Crystal, Space group, Case, Functional, Remark, Result
Mn₂CrSbS₆, Cc, -, r2SCAN+rVV10, the magnetic order is undecided, maximum magnetic moment on an individual atom 4.06 μ_B; Js 0.36 T; magnitude of the spin polarization at the Fermi level 18 %; magnetic energy difference ΔE = E_other − EFM (lowest-energy other order) -1 meV per magnetic atom
(103) BaCdInBi₂ surface, I4̄m2, -, r2SCAN+rVV10, perhaps lowered by a distortion, γ_surf 0.32 J m-2
Fe₃Pd₃Pt₂, C222, -, r²SCAN, -, net magnetization 1.45 Bohr magnetons per atom
MnCuPo₂, P4/nmm, -, r²SCAN, with spin-orbit coupling, energy above the convex hull of competing phases 93 meV per atom
(101̄4) Na₆Cd₂O₂(O₂)₃ surface, R3m, -, r²SCAN, may be polar, γ_surf 0.77 J m-2
CoNi, Fd-3m, -, r²SCAN, -, mass per unit volume 9.21 g/cm^3; energy above the convex hull of competing phases 43 meV per atom; cohesive energy (E_coh) 4.67 eV/atom; N(EF) 0.98 per eV per atom
Ti₂TaFe₄Ru₂Ge₃, I4/mmm, -, r²SCAN, -, ΔHf -0.36 eV/atom
Ti₅Si₄, Pnma, -, r²SCAN, -, compression modulus 150 GPa
LiFe2F6, P42nm, -, a study of an altermagnet's splitting in HSE06 (with r2SCAN+U's k-mesh correction), from a coarse k-mesh, mean altermagnetic spin-splitting energy calculated with the HSE06 hybrid functional 0.005 eV
Mn2VO5, C2/c, -, HSE06, -, maximum magnetic moment on an individual atom 4.16 μ_B; Js 0.12 T; magnetic energy difference ΔE = E_other − EFM (lowest-energy other order) -35 meV per magnetic atom
BeCr2O4, Fd-3m, (210) surface, r²SCAN, may be polar, γ_surf 2.04 J m-2
Mn3Fe2Al3, P63/mcm, -, r²SCAN, -, mass per unit volume 5.44 g/cm^3; energy above the convex hull of competing phases 65 meV per atom; cohesive energy (E_coh) 3.92 eV/atom; N(EF) 0.41 per eV per atom
Mn7SnO12, Pa-3, -, r2SCAN+U, -, mass per unit volume 5.21 g/cm^3; energy above the convex hull of competing phases 24 meV per atom; N(EF) 0.20 per eV per atom
Er2Mn3Al, R-3m, -, r²SCAN, -, volume 19.6 Å³/atom
Na₂Li₂Mn₂P₂S, I4mm, -, r²SCAN, -, mass per unit volume 2.78 g/cm^3; energy above the convex hull of competing phases 19 meV per atom; cohesive energy (E_coh) 3.35 eV/atom
MnOs2B2, P-3m1, -, LDA, -, net magnetization after relaxing the spin orientations 0.00 T; stabilization energy of the lowest collinear or noncollinear state relative to the ferromagnet 201 meV per magnetic atom
BaBiSnF₇, Pca2₁, -, r²SCAN, -, mass per unit volume 5.97 g/cm^3; energy above the convex hull of competing phases 12 meV per atom; cohesive energy (E_coh) 4.41 eV/atom
chalcopyrite MgSnSb₂, -, -, "HSE06, with r2SCAN's spin-orbit correction", -, theoretical energy gap of the cell's light-absorbing material 0.84 eV
half-Heusler ZrCoAs, -, type: ZrBeSi, the RPA on a second structure type (on r2SCAN's orbitals), -, "random phase approximation (RPA) energy difference, ZrBeSi prototype minus this structure 117 meV per atom"
Sr5As2S2, Cmcm, -, r²SCAN, -, mass per unit volume 3.81 g/cm^3; energy above the convex hull of competing phases 54 meV per atom; cohesive energy (E_coh) 4.08 eV/atom
NiSc₂O₄, P1̄, -, r2SCAN+U, the magnetic order is undecided, net magnetization 0.10 Bohr magnetons per atom
KZn2Po2, C2/m, -, r²SCAN, -, ΔHf -0.47 eV/atom
ScPtGe₂As₅, P4/nmm, -, r2SCAN+rVV10, -, net magnetization 0.00 Bohr magnetons per atom
CsRb₃MgCr₃Cl₁₂, R3̄, -, r2SCAN+rVV10, -, shear modulus μ 21 GPa; E 54 GPa